Calculated properties

| Formula | Space group | Functional | Formation energy per atom [eV/atom] |
|---|---|---|---|
| Cs2P4Se11 | C2, monoclinic | r2SCAN+rVV10 | -0.41 |
| Ni3Li | P63/mmc, hexagonal | DFT (r2SCAN) | 0.09 |
| Y3C6S2 | P-3m1, trigonal | DFT (r2SCAN) | -0.79 |
| Mg2Cs3F7 | I4/mmm, tetragonal | DFT (r2SCAN) | -3.40 |